{"formula": "amorphous InGaZnO_x (In/Ga/Zn molar ratio 3/1/1)", "case": "O atom (bonded to 3 In; 3.25 Å from the defect) at interstitial H (charge -1; as H on metal; nearest metals In at 1.8 Å, Ga at 1.8 Å, In at 3.1 Å, Ga at 3.1 Å and In at 3.4 Å)", "xc": "r2SCAN meta-GGA", "remark": "such values missed their lab check; a learned potential made the glass; usually not the lowest form at this charge", "C_Q(¹⁷O) [MHz]": 5.59, "EFG asymmetry parameter η": 0.70}
{"formula": "adsorbed MoOBr3 on β-phase Mo2N(001) with a mixed Mo–N termination", "xc": "rev-vdW-DF2", "minimum Mo(ads)-Mo(surf) bond distance [Å]": 2.78, "shortest adsorbate-to-substrate Br–Mo bond distance [Å]": 2.62, "shortest adsorbate-to-substrate O–Mo bond distance [Å]": 2.00, "longest Mo–Br bond in the adsorbed species [Å]": 2.66, "Mo–O bond distance in the adsorbate [Å]": 1.82}
{"formula": "a-InGaZnO4 model prepared by cooling at 3 K/ps", "case": "Ga atom (bonded to 4 O; 2.25 Å from the defect) at interstitial H (charge -1; as a hydroxyl; nearest metals Ga at 2.2 Å, In at 2.5 Å, Zn at 2.6 Å, Ga at 2.7 Å and Ga at 2.8 Å)", "xc": "r2SCAN meta-GGA", "remark": "such values missed their lab check; a learned potential made the glass; it may ionize in a larger cell; metals trap two of the electrons, and in HSE06 such forms are almost never as stable as charge +1; includes a lasting rearrangement of the glass", "C_Q(⁷¹Ga) [MHz]": 9.2, "EFG asymmetry parameter η": 0.17}
{"formula": "bare bixbyite In2O3(111)", "case": "C atom (in C2H3O2; bonded to 3 H and C) of reacted acetic acid (split into C2H3O2 (on In) and H (on O)), coverage 0.56 per nm²", "xc": "PBEsol ΔSCF on r²SCAN+rVV10 geometries", "remark": "other products may be lower", "BE(C 1s) relative to E_vac of the surface prior to adsorption (single-line experimental calibration) [eV]": 290.67}